Calculated properties

[DFT (r2SCAN)] gadolinium bromide tungstate (P-1): density = 6.29 g/cm³, energy above competing phases = -14 meV/atom, cohesive energy = 6.24 eV/atom
[DFT (r2SCAN)] MgCrO4 (Cmcm), (111) surface, no spin: surface energy = 0.68 J/m²